DFT results

zinc-blende AlAs in F-43m, (110) surface, 6.0 Å film by r²SCAN => conduction band minimum below the vacuum level 5.1 eV; vs measured: AlAs (F-43m): electron affinity = 3.5 eV (approximate value)
YBr in P-3m1, sheet, 3 layers by r2SCAN+D3(BJ) => nearest-neighbor distance averaged over all atoms 2.909 angstrom, z_max − z_min of the atomic positions 26.74 angstrom, mean spacing of neighbouring layers 9.992 angstrom